{"compound": "O-deficient, Mg-doped monoclinic HfO2 (P21/c), 3.12% of cation sites holding Mg and 1.56% of O sites empty for charge neutrality", "system": "clamped to the polar phase's (111) plane at 0% biaxial strain, in its own lowest orientation, one quasi-random Hf31MgO63 cell", "method": "DFT (LDA)", "remark": "not checked against measurements; the monoclinic phase is strongly distorted", "theoretical band gap (counting any defect levels) [eV]": 3.96}
{"compound": "ZrO2:Ca (Pca2₁, 3.12% cation-site substitution, 1.56% of O sites vacant for charge balance)", "system": "(001) film at -3% biaxial strain, one quasi-random Zr31CaO63 cell", "method": "r²SCAN+rVV10", "remark": "not checked against measurements", "theoretical band gap (counting any defect levels) [eV]": 3.93}
{"compound": "a 5-layer stack of MoS2 in AbA CaC AcA BaB AbA stacking", "system": "sites lettered from the bottom, anions in capitals", "method": "HSE06 on r²SCAN+rVV10 geometries", "remark": "not checked against measurements", "theoretical band gap [eV]": 1.50}
{"compound": "α-PbO2-type TiO2 with 1 Be for Ti and 2 Ta for Ti in 16 formula units", "system": "lowest arrangement found, stress-free, space group P1", "method": "HSE06 on r²SCAN+rVV10 geometries", "remark": "not checked against measurements; the α-PbO2-type cell is partly reconstructed; the α-PbO2-type cell's phonons weren't tested", "theoretical band gap [eV]": 4.34}
{"compound": "O-deficient orthorhombic Pca2_1 Hf0.5Zr0.5O2 with uncompensated vacancies on 1.56% of the O sites", "system": "(111) film at -2% biaxial strain, one quasi-random Hf16Zr16O63 cell", "method": "HSE06 on r²SCAN+rVV10 geometries", "remark": "not checked against measurements", "theoretical band gap (counting any defect levels) [eV]": 2.37}
{"compound": "(100)-oriented TiO2/GeO2 superlattice in the rutile structure", "system": "1 and 1 cation planes in turn, stress-free, space group Cmmm", "method": "DD-PBE0 on r²SCAN+rVV10 geometries", "remark": "not checked against measurements", "theoretical band gap [eV]": 2.87}
{"compound": "Hf0.5Zr0.5O2:Ba (Pca2₁, 3.12% cation-site substitution, 1.56% of O sites vacant for charge balance)", "system": "(111) film at -2% biaxial strain, one quasi-random Zr16Hf15BaO63 cell", "method": "DFT-r2SCAN", "remark": "not checked against measurements", "theoretical band gap (counting any defect levels) [eV]": 4.34}
{"compound": "tetragonal P42/nmc Hf0.5Zr0.5O2 with Lu substituting 6.25% of the cation sites and charge-compensating vacancies on 1.56% of the O sites", "system": "stress-free, one quasi-random Hf15Zr15Lu2O63 cell", "method": "HSE06 on r²SCAN+rVV10 geometries", "remark": "not checked against measurements", "theoretical band gap (counting any defect levels) [eV]": 5.74}